DFT results

nitrogen substituting for oxygen in amorphous indium gallium zinc oxide (In:Ga:Zn = 1:1:4) (O site, pre-defect bonds 1.97/1.97 Å to Zn and 2.08/2.48 Å to In, EF = EC, vs. ½N2 and ½O2) was studied in HSE06 (relaxed in HSE06) (remark: a learned potential made the glass; not checked against measurements, and a related check on crystals missed; one site in one model), where its energy of formation for charge state +1 equals 5.30 eV, its energy of formation for charge state 0 equals 4.75 eV and its energy of formation for charge state -1 equals 3.87 eV. A pair made of a substitutional nitrogen atom and an interstitial oxygen atom in diamond cubic Si (space group Fd-3m, No. 227) (charge -1, C1 symmetry, local vibrational mode: the 3rd highest of 4) was studied in RPBE at r²SCAN's lattice, where its harmonic frequency calculated in the 64-atom host supercell with one k-point equals 675 cm⁻¹. Within PBEsol (partly with r²SCAN force constants) + T-matrix and Boltzmann transport, palladium replacing silicon in 4H-SiC (polytype 4H, Si h-site, defect charge -1, spin 2S = 3, no carrier-phonon scattering, orientational average) (remark: the same calculation in r2SCAN missed its lab check on dopants that give free carriers; the defect's scattering is probably a little low; leaves out scattering by the defect's spin or reorientation; rough, as it's largely extrapolated to long waves; from a small supercell, whose images affect the defect strongly) is found to have a lattice thermal conductivity κL (300 K, 1e21 defects/cm³) of 52.2 W/mK. the gas-phase dissociative ionization e⁻ + Zr(OMe)3 → Zr(OMe)2 + OCH3⁺ (rearranged) + 2 e⁻ was studied in r²SCAN-D4//ωB97X-D3(BJ) (remark: not checked against measurements; a ground state's spin is unsure), where its thermochemical threshold at 0 K equals 12.47 eV. An interstitial potassium atom in rhombohedral BaTiO3 (space group R3m, No. 160) was studied in r2SCAN meta-GGA, where its dNN(K–O) at q = +1 equals 2.19 Å. Bismuth replacing gallium in beta-Ga2O3 (charge +2, on the Ga site with 6 O at 1.94 to 2.07 Å, atom: Ga with 6 O at 1.90 to 2.16 Å, 3.2 Å from the defect) was studied in HSE06 ΔSCF on r²SCAN geometries (remark: such values missed their lab check, which had only other elements), where its Ga 2p BE shift referenced to the same crystallographic site in the pristine host equals 0.89 eV and its Ga 2p XPS chemical shift vs. the mean of all gallium sites in the defect-free crystal equals 0.85 eV. C2H3⁻ formation by dissociative electron capture in gaseous AsH(vinyl) with loss of neutral AsH was studied in PBE0-D3(BJ)//ωB97X-D3(BJ) (remark: not checked against measurements), where its thermochemical threshold at 0 K equals 2.51 eV. the reaction N2H4* → 2 NH2* on Ru(0001) precovered with 1.3 (EtCp) per nm² (slab cell with a surface area of 1.59 nm²) was studied in rev-vdW-DF2 (remark: this method missed its lab check on clean surfaces' barriers; any barrier to entering the layer is left out), where its TS energy vs. gas-phase reactant equals -1.13 eV. the bond scission of adsorbed CHCHCHCCH that gives CHCHCH* and CHC* on the Al-terminated (100) surface of RuAl was studied in harmonic transition-state theory on RPBE//rev-vdW-DF2, where its log10 of the forward rate constant in s⁻¹ at 200 °C equals -0.3, its log10 of the forward rate constant in s⁻¹ at 300 °C equals 2.2, its log10 of the forward rate constant in s⁻¹ at 400 °C equals 4.0 and its log10 of the reverse reaction rate per site in s⁻¹ at unit coverages and 300 °C equals 4.7. Within r2SCAN meta-GGA, an O atom (bonded to 2 In, 1 Ga and 1 Zn; 2.69 Å from the defect) at interstitial H (charge -1; as a hydroxyl; nearest metals Zn at 2.4 Å, In at 2.7 Å, Ga at 2.7 Å, Zn at 2.7 Å and In at 2.8 Å) in amorphous oxide with a metal composition of In:Ga:Zn = 1:3:2 (remark: such values missed their lab check; a learned potential made the glass; metals trap two of the electrons, and in HSE06 such forms are almost never as stable as charge +1; includes a lasting rearrangement of the glass; the sign means little, as η is near 1) is found to have a ¹⁷O quadrupole coupling constant (C_Q) of 3.09 MHz and a η (EFG) of 0.91. Within rev-vdW-DF2, crystalline TiBr4 (molecular crystal, space group Pa-3, 8 formula units per primitive cell) is found to have a mean Ti–Br bond distance of 2.332 Å and a shortest intermolecular Br···Br distance of 3.92 Å. Within transition-state theory on ωB97M-V//r²SCAN+rVV10, the reaction HCOOH → O2CH* + H* (by O-H scission) on OH-terminated amorphous Al2O3 (7.2 OH nm⁻²) (supercell area 1.11 nm², p_gas = 10 Pa) (remark: r2SCAN+rVV10 missed its lab check on sticking probabilities; includes a surface proton's move; one patch of a glass that a learned potential made; the product can fall back, so it assumes a further step that takes 1 s; the slab has a lower form; with estimated vibrations) is found to have a log10 of the net rate per site in s⁻¹ at 150 °C, for this reaction in the absence of competing ones of 2.3, a log10 of the net rate per site in s⁻¹ at 250 °C, for this reaction in the absence of competing ones of 0.1, a log10 of the net rate per site in s⁻¹ at 350 °C, for this reaction in the absence of competing ones of -2.1 and a log10 of the net rate per site in s⁻¹ at 450 °C, for this reaction in the absence of competing ones of -3.7. Within ωB97M(2) with measured sublimation enthalpies and rev-vdW-DF2's formation energy of the solid, the reaction Ni(acac)2(g) + 5 AlH(CH3)2(g) → NiAl3(s) + 2 AlH2(acac)(g) + 2/7 CH2CCHCCH(g) + 29/14 H2(g) + 60/7 CH3(g) (acac: acetylacetonate) (remark: the same calculation in ωB97M-V missed its lab check) is found to have a reaction enthalpy ΔH at T = 298 K of 10.56 eV. bond cleavage in gaseous RhOCl⁻ yielding RhO⁻ and a neutral Cl atom was studied in ωB97M-V//ωB97X-D3(BJ) (remark: not checked against measurements), where its dissociation energy (T = 0 K) equals 5.05 eV. Within HSE06 hybrid DFT, an interface-adjacent O vacancy for o-Hf0.5Zr0.5O2(100) on a-SiO2 (5.9 Å into the orthorhombic Hf0.5Zr0.5O2 from interface 1, at a site bonded to 1 Hf + 2 Zr, Fermi level at the VBM of orthorhombic Hf0.5Zr0.5O2, against O2 molecules) (remark: one site in one model; not checked against measurements) is found to have a formation energy for a defect charge of +2 of -1.25 eV, a formation energy for a defect charge of +1 of 2.39 eV, a formation energy for a defect charge of 0 of 6.47 eV, a formation energy for a defect charge of -1 of 11.53 eV and a formation energy for a defect charge of -2 of 16.66 eV. Within rev-vdW-DF2, the reaction MoO2Br2* + H* → MoO2Br* + HBr* on Mo(110) (remark: this method puts whole depositions too far uphill) is found to have a surface reaction energy ΔE, each adsorbate in its own cell of 2.36 eV.